DFT results

LDA run on Al3GaSbAs3 in R3m finished: mean electron effective mass = 0.11 electron masses
r2SCAN+D3(BJ) run on GeS2Se4Sn2, freestanding sheet finished: mean electron effective mass = 0.38 electron masses
mBEEF run on La2LiO6Ta in R-3 (remark: doubtful) finished: mean electron effective mass = 2.41 electron masses
TM run on Sr4PSbCl2 in P2/m (remark: doubtful) finished: mean electron effective mass = 0.39 electron masses
r2SCAN+D3(BJ) run on ScBi4SbTe9 in Cm finished: mean electron effective mass = 0.26 electron masses
MS0 run on Bi2O2Sr5 in P4/mmm finished: mean electron effective mass = 0.19 electron masses
optB88-vdW run on SiTe3Y in P-31m, freestanding sheet, 1 ML finished: mean electron effective mass = 0.41 electron masses
LDA run on rhombohedral BiAlO3 in R3c finished: mean electron effective mass = 0.39 electron masses